Calculated properties

## the gas-phase dissociation SiF(OMe)⁻ → SiF⁻ + OCH3
ωB97M-V//ωB97X-D3(BJ) results
remark: not checked against measurements; the ion is at best metastable
0 K dissociation energy: 4.13 eV

## Na2Tl (C222_1, #20), r²SCAN meta-GGA geometry, axes labelled b, c, a from longest to shortest
PBEsol + Boltzmann transport with a constant mean free path results
remark: the same calculation in r2SCAN missed its lab check
apparent carrier density 1/(e·abs(⟨R_H⟩)) at 295 K: 0.176 ×10²² cm⁻³
carrier Hall mobility normalised to a mean free path of 1 nm at 295 K: 3.12 cm² V⁻¹ s⁻¹

## AlN(0001) surface with 3/4 of the topmost Al atoms terminated by NH2 and the remaining 1/4 by NH3, Cl atom (bonded to Mo; one of 2 alike) of intact adsorbed MoO2Cl2, surface coverage 1.00 nm⁻²
HSE06 ΔSCF on r2SCAN+rVV10 geometries results
remark: its lab check passed, but had no case like this; the slab has an unscreened polarization field; the slab's own field lowers the top's lines by roughly 0.55 eV against the substrate's; less sure, as electrons probably drifted into a level that the hole pulls down
E_B(Cl 2p3/2) (adsorbate-free surface E_vac = 0, calibrated to one experimental line): 202.95 eV

## bare Co(0001), reaction Mo(C6H6)2 → C12H11Mo* + H* (by C-H scission), 0.84 nm² cell, gas at 10 Pa
transition-state theory on rev-vdW-DF2//r2SCAN+rVV10 results
remark: this method missed its lab check on sticking probabilities; a higher saddle may lie on the way; a structure isn't fully relaxed; assumes that the H is carried off; crowded by its periodic images; the adsorbed molecule has a nearly broken bond
log10 of the site-normalised net rate (s⁻¹) at 150 °C, parallel reactions not considered: 3.4
log10 of the site-normalised net rate (s⁻¹) at 250 °C, parallel reactions not considered: 4.1
log10 of the site-normalised net rate (s⁻¹) at 350 °C, parallel reactions not considered: 4.1
log10 of the site-normalised net rate (s⁻¹) at 450 °C, parallel reactions not considered: 4.1

## Si(111):H, one H on each top Si atom, after substituting Br for 0.9 H per nm², periodic surface cell, 1.15 nm² in area
r2SCAN+rVV10 results
broken backbonds per supercell: 0.0

## SiI3OC(CH3)(CHC(CH3)(O))* → acac* + SiI3* on the Ru/Si-terminated (110) surface of CsCl-type RuSi, acac: acetylacetonate
RPBE//rev-vdW-DF2 results
remark: not checked against measurements; a lower, chelated state may have been missed
reaction energy relative to isolated adsorbed species, without coadsorbate interactions: -1.42 eV

## gas-phase dissociation AlMe3(PH3)⁻ → AlMe3⁻ + PH3
ωB97M-V//ωB97X-D3(BJ) results
remark: not checked against measurements; the ion is at best metastable; a dipole-bound anion wouldn't show in this basis
0 K dissociation energy: 0.32 eV

## H⁺ fragment ion production via e⁻ + NHCl2 → NCl2 + H⁺ + 2e⁻ in the gas phase
PBE0-D3(BJ)//ωB97X-D3(BJ) results
remark: not checked against measurements
thermochemical threshold E_th(0 K): 16.81 eV

## reaction MoOCl4(g) + 2 NH3(g) → Mo(s) + N2(g) + 4 HCl(g) + H2O(g)
RPBE//rev-vdW-DF2 results
remark: this method missed its lab check, putting depositions too far uphill
reaction energy without zero-point or thermal corrections: 2.29 eV
free energy change of the reaction at 200 °C, 1 bar of each gas: -0.06 eV
free energy change of the reaction at 300 °C, 1 bar of each gas: -0.46 eV
free energy change of the reaction at 400 °C, 1 bar of each gas: -0.86 eV

## gaseous Co(MeCp)(CO), name: carbonyl(methylcyclopentadienyl)cobalt
ωB97X-D3(BJ) results
zero-point energy: 3.272 eV

## O-adsorbed Cu(100) (θ = 1.0 O/nm², initially adsorbate-free surface), reaction 1/2 O2(g) → O(surface), periodic surface cell, 1.01 nm² in area
rev-vdW-DF2//r2SCAN+rVV10 results
remark: r2SCAN+rVV10 missed its lab check
cumulative average reaction energy up to this coverage, starting from zero: -2.00 eV

## CoCp2 adsorbed on α-cristobalite SiO2(101) with 2.4 OSiMe3 and 2.4 OH per nm², molecular adsorption, coverage 0.61 nm⁻²
r2SCAN+rVV10 results
remark: distant slab atoms move, so it may depend on the cell's size; one of several forms of this termination
E_def,surf: 0.04 eV
distortion energy of the adsorbate, E_dist,ads: 0.01 eV
interaction term of the adsorption energy, with adsorbate and surface in their deformed geometries: -0.50 eV
non-local van der Waals contribution to the adsorption energy: -0.35 eV

## thermal ALD of CoSi on Co/Si-terminated CoSi(100) from Co2(CO)8, then SiH4, then H2, doses: 10 Pa for 2 s then 100 Pa for 10 s then 100 Pa for 10 s, with 5 s purges
a mean-field microkinetic model on r2SCAN+rVV10//rev-vdW-DF2 (worse than guessing on published processes) results
remark: this model missed its lab check; growth from the precursor alone may be false; the model has no sink for the precursor's carbon, so any that stays limits growth; the slab's lower magnetic state isn't used; unlimited, CVD-like growth from an endless supply of gas, off the film's composition, with solid C favoured
net Co loading per cycle at T = 300 °C: 2700 atoms/nm²
net Si loading per cycle at T = 300 °C: 5400 atoms/nm²
net Co loading per cycle at T = 400 °C: 160000 atoms/nm²
net Si loading per cycle at T = 400 °C: 310000 atoms/nm²

## gaseous Sr(dmap)2, dmap: 1-dimethylamino-2-propoxo
PBE0-D3(BJ) results
magnitude of the dipole moment: 4.72 D
E_HOMO: -5.67 eV
calculated E_gap (HOMO-LUMO): 4.76 eV
zero-point vibrational energy (ZPVE): 897.8 kJ/mol
standard absolute molar entropy, 298 K: 591 J/(mol K)
harmonic ν̃ of the most intense IR band: 2976 cm^-1

## adlayer of chd on Al-terminated RuAl(100), 1.07 nm² cell, chd: 1,3-cyclohexadiene
r2SCAN+rVV10//rev-vdW-DF2 results
remark: not checked against measurements; at best metastable in rev-vdW-DF2; a forced packing, past saturation
average binding energy per adsorbate at 4.7 per nm², with negative meaning bound: 0.12 eV

## amorphous In-Ga-Zn oxide (In:Ga:Zn = 1:3:6), O atom (bonded to 1 In, 1 Ga and 1 Zn; 3.33 Å from the defect) at interstitial H (charge +1; as a hydroxyl; nearest metals Ga at 2.4 Å, Zn at 2.6 Å, Zn at 2.7 Å, Zn at 2.8 Å and Ga at 3.2 Å)
LAK on r2SCAN geometries results
remark: such values missed their lab check; a learned potential made the glass
C_Q(¹⁷O): 3.22 MHz

## a-TiO2 (4.1 OH/nm²), reaction [C6H6N]* + MoO2Cl2 → Cl* + [C6H6N]MoO2Cl at a full inhibitor layer of aniline (bound by aniline + OH* → C6H6N* + H2O; 2.7 per nm²), 1.46 nm² surface unit cell, gas-phase pressure of 10 Pa
transition-state theory on rev-vdW-DF2//r2SCAN+rVV10 results
remark: not checked against measurements; an unconfirmed saddle; one patch of a glass that a learned potential made; with estimated vibrations
log10(k/s⁻¹) from the adsorbed state at 400 °C: 6.5

## defect complex of W_In and H near the interface of amorphous HfO2 on amorphous In3GaZn2O8, 1.3 Å from interface 1 on the amorphous In3GaZn2O8 side
r2SCAN results
remark: one site in one model; includes a wider rearrangement of the stack; its depth differs with its charge; not checked against measurements
binding energy (positive if bound) relative to interstitial H 6.3 Å into the amorphous In3GaZn2O8, Fermi level at the VBM of amorphous In3GaZn2O8: 0.04 eV
binding energy (positive if bound) relative to interstitial H 6.3 Å into the amorphous In3GaZn2O8, Fermi level at mid-gap of amorphous In3GaZn2O8: 0.04 eV
hydrogen binding energy with respect to interstitial H 6.3 Å into amorphous In3GaZn2O8 (positive = bound), Fermi level at the conduction-band minimum of amorphous In3GaZn2O8: 0.04 eV

## 2H-MoS2 (P63/mmc), Sb on Mo's site
r2SCAN+rVV10 results
no. of unpaired electrons for defect charge 0: 1
no. of unpaired electrons for defect charge -1: 0.0
Sb local moment for q = 0 (PAW sphere): 0.01 μ_B

## first intermediate in the aqueous cleavage of the Ge-Ge bond of GeH2(GeH3)-GeH3 (a cluster model of germanium) by HF2⁻ with NH4⁺, 3 further explicit waters, etchant at 1 mol/L, its parts already together, direct path with no adduct; at this point: with the bond broken and a new group on the center
ωB97M-V/SMD//B3LYP-D4 results
Wiberg bond index (WBI) for the Ge-Ge bond to the departing group: 0.08
intrinsic atomic orbital (IAO) charge on the Ge center: 0.66 e
IAO atomic charge on the departing Ge atom: -0.31 e
Wiberg bond order (WBO) of the new germanium–fluorine bond: 0.47

## amorphous InGaZnO_x (In/Ga/Zn molar ratio 2/1/2), Zn atom (bonded to 4 O; to 5 O without the defect; 2.30 Å from the defect) at an O vacancy holding two H (charge +2; as one H on metal and a hydroxyl; the missing O was bonded to 3 In and 1 Ga; nearest metals Ga at 1.8 Å, In at 2.3 Å, In at 2.5 Å, In at 2.5 Å and Ga at 3.6 Å)
r2SCAN results
remark: such values missed their lab check; a learned potential made the glass
nuclear quadrupole coupling constant C_Q of ⁶⁷Zn: -11.3 MHz
quadrupole asymmetry parameter η: 0.77

## conversion of the ring species cyclo[C(CH2CH3)(O)CHCHCHCHCH]* to cyclo[C(CH2CH3)(O)CHCCHCHCH]* with release of H* onto Ru(0001)
harmonic transition-state theory on RPBE//rev-vdW-DF2 results
log10 k_fwd (s⁻¹) at 200 °C: 5.2
log10 k_fwd (s⁻¹) at 300 °C: 6.6
log10 k_fwd (s⁻¹) at 400 °C: 7.6
log10 of the backward rate constant in site⁻¹ s⁻¹ at 300 °C and unit coverages: 8.4

## gas-phase reaction Mo(iPrCp)2H2 → Mo(iPrCp)2H + H
a collision-limit estimate on PBE0-D3(BJ) results
remark: not checked against measurements
log₁₀ of the upper-bound high-pressure-limit rate coefficient in s⁻¹ at 200 °C: -12.6
log₁₀ of the upper-bound high-pressure-limit rate coefficient in s⁻¹ at 300 °C: -7.5
log₁₀ of the upper-bound high-pressure-limit rate coefficient in s⁻¹ at 400 °C: -3.8

## SiCl3I* → SiCl2I* + Cl* step on the Si-terminated RhSi(011) slab (MnP prototype, axes b < a < c)
RPBE//rev-vdW-DF2 results
remark: not checked against measurements
reaction energy relative to isolated adsorbed species, without coadsorbate interactions: -1.16 eV

## aqueous [Fe(C6H5O7)(H2O)3]⁻, octahedral, quintet, ligand bound by 1 alcohol OH and 2 carboxyl O, protonated at coordinated alcohol O; ligand, in any protonation state: citrate
ωB97M-V/SMD//B3LYP-D4 with 12 explicit outer waters results
Σq_IAO(outer H2O): -0.23 e

## barium-doped Hf0.5Zr0.5O2 in the polar Pca2_1 phase, Ba on 3.12% of cation sites with compensating V_O on 1.56% of O sites, film orientation (001), 0% biaxial strain, Zr16Hf15BaO63 simulation cell, one quasi-random structure
HSE06 on r2SCAN+rVV10 geometries results
remark: not checked against measurements
calculated E_g (counting any defect levels): 5.4 eV

## the gas-phase reaction WO2Cl2 → WOCl2 + O
a collision-limit estimate on PBE0-D3(BJ) with Lindemann falloff results
remark: not checked against measurements; a ground state's spin is unsure
log10 of an upper bound on the rate constant in s⁻¹ at 300 °C, in 100 Pa of N2: -42.3

## rhombohedral perovskite lanthanum aluminium oxide, H_i center, in the most stable geometry along its diffusion pathway
r2SCAN results
remark: rough, as the host's stress is far from linear; a rival form or path lies close; not checked against measurements
minimum principal component of the elastic dipole tensor, charge state -1, Fermi level at the valence band maximum (positive for expansion): -2.7 eV
intermediate principal double-force moment of the defect (elastic dipole, positive = expansive), charge -1, Fermi level at the top of the valence band: 12.2 eV
most positive principal value of the elastic dipole tensor for charge state -1, Fermi level pinned at the VBM (positive for an expansive defect): 13.4 eV

## the gas-phase reaction Ta2Br10 → 2 TaBr5
PBE0-D3(BJ) results
remark: not checked against measurements
enthalpy change of dissociation at 298 K: 60.2 kJ/mol
entropy change of the reaction at 298 K and 1 bar: 196 J/(mol K)

## polar orthorhombic (Pca21) Hf0.5Zr0.5O2 with Gd on 6.25% of the cation sites and Ta on 6.25% of the cation sites, stress-free, one quasi-random Hf14Zr14Gd2Ta2O64 cell
HSE06 results
remark: not checked against measurements
mean optical dielectric constant: 4.57

## Br-adsorbed Al(110) (θ = 13.3 Br/nm², initially adsorbate-free surface), reaction Br(g) → Br(surface), periodic surface cell, 0.90 nm² in area
rev-vdW-DF2//r2SCAN+rVV10 results
remark: r2SCAN+rVV10 missed its lab check; a rebuilt layer, which a real surface needn't reach
cumulative average reaction energy up to this coverage, starting from zero: -3.08 eV

## gas-phase dissociative ionization e⁻ + Nb(NtBu)Cl → Nb(NtBu)⁺ + Cl + 2 e⁻
B2GP-PLYP-D3(BJ)//ωB97X-D3(BJ) results
remark: not checked against measurements
thermochemical threshold E_th(0 K): 11.20 eV